Computed values

At the HSE06 level, Al substituting for Ni in CoNi2Sn4 (space group R-3m) (25% Al) shows an electronic density of states near the Fermi level (within about 0.4 eV) of 0.370 states/eV per atom.
According to LDA, the YCuP(110) surface (space group I4_1md, no. 109) (6.9 Å thick layer) (remark: doubtful: it includes the strain energy of another functional's geometry) has a surface energy γ of 1.63 J/m^2.
According to HSE06, the WMo4Si3(101) surface (space group I4/mcm, no. 140) (4.4 Å thick layer) (remark: doubtful: it includes the strain energy of another functional's geometry) has a surface energy γ of 2.39 J/m^2.
According to LDA, the Hf3Si(100) surface (space group I4/mmm, no. 139) (8.2 Å thick layer) (remark: doubtful: it includes the strain energy of another functional's geometry) has a surface energy γ of 2.12 J/m^2.
At the HSE06 level, the Ti6N2O(10-10) surface (space group P-31m, no. 162) (8.9 Å thick layer) shows an electronic density of states near the Fermi level (within about 0.2 eV) of 0.409 states/eV per atom.
At the r²SCAN level, a neutral missing Zn atom (4-fold site) in BaZn3Ga (space group I4mm, no. 107) (25-atom supercell) shows an electronic density of states near the Fermi level (within about 0.4 eV) of 0.513 states/eV per atom.
At the HSE06 level, the CaAgBi(10-10) surface (space group P6_3mc, no. 186) (4.2 Å thick layer) shows a calculated bandgap of 0.91 eV.
At the r²SCAN level, a neutral missing C atom (next to 2 Hf, 3 Nb and 1 W) in HfNb4WC4 (space group P-1, no. 2) (30-atom supercell) shows an average outward relaxation of the first-neighbor shell around the defect of 0.032 angstrom and a maximum atomic displacement in the host lattice of 0.105 angstrom.
According to r²SCAN, the MgSc3Ir2(110) surface (space group P4/mmm, no. 123) (8.8 Å thick layer) (remark: doubtful) has an electronic density of states near the Fermi level (within about 0.2 eV) of 0.822 states/eV per atom.
At the r²SCAN level, the Nb2V3Fe(10-10) surface (space group P6_3/mmc, no. 194) (12.9 Å thick layer) shows a mean nearest-neighbour (NN) spacing of 2.559 angstrom, a slab thickness between the outermost nuclei of 11.50 angstrom and a shortest interatomic contact of 2.353 angstrom.
According to r²SCAN, Eu2Ti2O5 (space group P4/mmm, no. 123) has a magnetization M of 1.56 μB/atom.
At the rVV10 level, MnFeS2 (space group P-4m2) (remark: doubtful) shows a C13 of 18.29 GPa, a C33 of 32.36 GPa, a C44 of 10.39 GPa, a largest local spin magnetic moment μ_spin of 2.882 μB and an isotropic Poisson ratio (VRH) of 0.240.
At the rev-vdW-DF2 level, the La2PtSe(11-20) surface (space group P6_3/mmc, no. 194) (10.3 Å thick layer) shows an electronic density of states near the Fermi level (within about 0.2 eV) of 0.714 states/eV per atom.
At the MACE-MPA-0 (machine-learned potential) level, the AlZrTaO6(100) surface (space group P4_2nm, no. 102) (4.7 Å thick layer) shows a surface energy γ of 0.94 J/m^2.
At the MACE-MPA-0 (machine-learned potential) level, In2AlNP2 (space group Imm2, no. 44) shows an enthalpy of formation of -0.25 eV/atom.
At the HSE06 level, a neutral missing O atom (3-fold site) in In6ReO12 (space group R-3, no. 148) (38-atom supercell) shows a calculated max. energy gap near E_F of 1.375 eV, a calculated occupied-unoccupied gap of 0.989 eV, a net μ_spin per cell of 4 μB and a largest local spin magnetic moment μ_spin of 2.609 μB.
According to v2-sregTM, the BaIn3Bi2(001) surface (space group C2/m, no. 12) (7.9 Å thick layer) (remark: doubtful) has an electronic density of states near the Fermi level (within about 0.2 eV) of 0.383 states/eV per atom.
At the HSE06 level, a neutral missing K atom in CsKNa2Te2 (space group P4mm, no. 99) (24-atom cell, μ_i = μ_i(pure element)) (remark: doubtful: it includes the strain energy of another functional's geometry) shows a formation enthalpy of 2.95 eV.
According to vdW-DF-C09, neutral Al on the In site (site 4 of 4) in In4AlPAs4 (space group Cm, no. 8) (30-atom cell, μ_i = μ_i(pure element)) (remark: doubtful: it includes the strain energy of another functional's geometry) has a formation enthalpy of -0.65 eV.
At the EAM (force field) level, PtPd4Cu4 (space group I4/mmm) shows a mean atomic volume of 13.4 Å³ per atom.
At the r2SCAN+SOC level, the (001) surface of Nb2Sn (space group I4/mmm) (13.6 Å film) shows a surface energy γ of 3.25 J/m^2.
According to PBEsol, the (100) surface of Ni3Sn (space group I4/mmm) (3.8 Å film) has an E_vac − E_F of 4.65 eV.
At the HSE06 level, Al2SiS (space group I-42d, no. 122) shows a mean atomic volume of 21.6 Å³ per atom.
According to HSE06, the (110) surface of Ca2Zn3Ge (space group Pmc21) (7.6 Å film) (remark: doubtful: it includes the strain energy of another functional's geometry) has a surface energy γ of 1.11 J/m^2.